1. hydroxylated α-cristobalite SiO2(101) (single silanols, 4.9 OH/nm²), band of the Ge-O stretch of OH bonded to Ge (mixed with the torsion of OH bonded to Ge; one mode per cell) at the reacting site after the step Ge-O-H* + HfCl4 → Ge-O-HfCl3* + HCl (earlier: GeCl4 binds at O-H and loses Cl as HCl, then H2O replaces the grafted group's Cl with OH, releasing HCl (three times)), 1.6 nm² surface cell: DFT (PBEsol) (remark: the product may have lower forms) mean bond length ⟨r⟩ of the stretching bonds 1.739 Å